We ran r2SCAN+rVV10 on wurtzite AlN with Mg on 8.33% of the cation sites and Zr on 8.33% of the cation sites ((0001) film at 0% biaxial strain, one quasi-random Al40Mg4Zr4N48 cell) and found that its mean in-plane stress (positive if tensile) is -0.1 GPa. We ran DFT (r2SCAN) on cobalt (P6₃/mmc) (in shear on (11-20) along [0001], other stresses relaxed) (remark: not checked against measurements; this functional wrongly puts hcp cobalt above fcc, which may make its peak early; in PBEsol an instability sets in before the peak) and found that its engineering shear strain at the peak stress is 10.5 %. We ran hybrid DFT (HSE06) on gallium-site bismuth (Bi_Ga) in GaAl₃P₄ (P-43m) (an ordered alloy) and found that its highest stable charge is 2 e and its lowest stable charge is 0.00 e. When the band of the rock of CH3 bonded to C (mixed with the C-O stretch of O bonded to C and Hf; the 2nd highest in wavenumber of 5 such; 2 modes per cell) at the reacting site after the step O-H* + Hf(OiPr)4 → O-Hf(OiPr)3* + iPrOH on OH-terminated α-cristobalite SiO₂(101) with 4.9 single Si-OH groups per nm² (1.6 nm² cell) is calculated with r2SCAN+rVV10 (remark: such values missed their lab check in r2SCAN+rVV10; the product may have lower forms), the harmonic wavenumber (intensity-weighted mean) is 1132 cm-1.